Q: What does hybrid DFT (HSE06) give for CuFeCoSnGe (Pmma, #51)?
A: The computed bandgap is 0.00 eV.

Task: estimate the DFT (PBEsol) result for the (11-20) surface of Ga2PSb (P3m1) (10.2 Å film).
Answer: computed bandgap 0.84 eV

Q: What does BEEF-vdW give for PtIrCu2Al6 (Cm, #8)?
A: The computed bandgap is 0.00 eV.

Task: estimate the DFT (PBEsol) result for GdCoSi3 (I4mm, #107).
Answer: computed bandgap 0.00 eV